compound	space group	system	method	remark	result
TiSi	Pnma	I migration by the interstitial mechanism, at rest I takes a site of Si and pushes that atom out, in the fastest direction, along [100], under 1 bar each of HI and H2, as if the solution stayed dilute and no compound formed	r2SCAN+rVV10 + harmonic transition-state theory on rescaled r2SCAN geometries and vibrations	not checked against measurements; the lowest interstitial has a host atom off its site, which may take a high barrier to reach; in the undisturbed crystal it would dissolve less, bind to vacancies much more strongly and perhaps move faster; the small cell strains the interstitial, raising its energy; the small cell strains the saddle, raising its energy; one saddle of the network is mostly a move of host atoms, with an assumed prefactor	log10 permeability in atoms/(m·s) at 100 °C -122.1; log10 permeability in atoms/(m·s) at 400 °C -60.1; log10 permeability in atoms/(m·s) at 800 °C -31.3
OsAl	Pm-3m	Br migration by the interstitial mechanism, under 1 bar of Br2, as if the solution stayed dilute and no compound formed	RPBE + harmonic transition-state theory on rescaled r2SCAN geometries and vibrations	not checked against measurements; the small cell strains the interstitial, raising its energy; the small cell strains the saddle, raising its energy	log10 permeability in atoms/(m·s) at 100 °C -105.9; log10 permeability in atoms/(m·s) at 400 °C -51.0; log10 permeability in atoms/(m·s) at 800 °C -25.4
Ti	P63/mmc	Cl migration by the interstitial mechanism, in the fastest direction, within the (001) plane, under 1 bar each of HCl and H2, as if the solution stayed dilute and no compound formed	PBEsol + harmonic transition-state theory on rescaled r2SCAN geometries and vibrations	not checked against measurements	log10 permeability in atoms/(m·s) at 100 °C -0.6; log10 permeability in atoms/(m·s) at 400 °C 7.2; log10 permeability in atoms/(m·s) at 800 °C 11.0
Nb2N	P-31m	oxygen diffusing interstitially, fastest direction, in the (001) plane, at 1 bar O2, assuming a dilute solution and no compound formation	r2SCAN + harmonic transition-state theory	not checked against measurements; beyond the dilute limit, so only a formal value	log10 permeability in atoms/(m·s) at 100 °C 30.3; log10 permeability in atoms/(m·s) at 400 °C 24.6; log10 permeability in atoms/(m·s) at 800 °C 22.0
Co	Fm-3m	bromine diffusing interstitially, ferromagnetic, on the way Br takes a site of Co and pushes that atom out, under 1 bar of Br2, as if the solution stayed dilute and no compound formed	PBEsol + harmonic transition-state theory on rescaled RPBE geometries and vibrations	not checked against measurements; the small cell strains the interstitial, raising its energy; the small cell strains the saddle, raising its energy; one saddle of the network is mostly a move of host atoms, with an assumed prefactor	log10 permeability in atoms/(m·s) at 100 °C -70.7; log10 permeability in atoms/(m·s) at 400 °C -30.8; log10 permeability in atoms/(m·s) at 800 °C -12.3
Ti2AlN	P63/mmc	B migration by the interstitial mechanism, in the fastest direction, within the (001) plane, under 1 bar each of B2H6 and H2, as if the solution stayed dilute and no compound formed	r2SCAN + harmonic transition-state theory	not checked against measurements; beyond the dilute limit, so only a formal value	log10 permeability in atoms/(m·s) at 400 °C 13.3; log10 permeability in atoms/(m·s) at 800 °C 18.6
Ta2N	P-31m	helium diffusing interstitially, fastest in-plane direction within (001), 1 bar He, dilute limit, no compound formation	PBEsol + harmonic transition-state theory on rescaled r2SCAN geometries and vibrations	not checked against measurements; reaching this path from the most stable site may cost more	log10 permeability in atoms/(m·s) at 100 °C -50.2; log10 permeability in atoms/(m·s) at 400 °C -20.8; log10 permeability in atoms/(m·s) at 800 °C -7.1
CoAl	Pm-3m	argon diffusing interstitially, Ar partial pressure 1 bar, ideal dilute solution model, compounds not considered	r2SCAN + harmonic transition-state theory	not checked against measurements; run without spin, though r2SCAN would give the crystal moments; the small cell strains the interstitial, raising its energy; the small cell strains the saddle, raising its energy	log10 permeability in atoms/(m·s) at 100 °C -179.2; log10 permeability in atoms/(m·s) at 400 °C -92.5; log10 permeability in atoms/(m·s) at 800 °C -52.3